1. low-density a-InGaZnO4 model with ρ = 4.75 g·cm⁻³, O atom (bonded to 2 Ga and 1 Zn; 2.90 Å from the defect) at an O vacancy (charge 0; the missing O was bonded to 1 In, 2 Ga and 1 Zn; nearest metals Ga at 1.6 Å, In at 2.1 Å, Ga at 2.2 Å, Zn at 2.5 Å and Ga at 2.9 Å): LAK on r2SCAN geometries (remark: such values missed their lab check; a learned potential made the glass) quadrupole coupling C_Q of ¹⁷O 5.25 MHz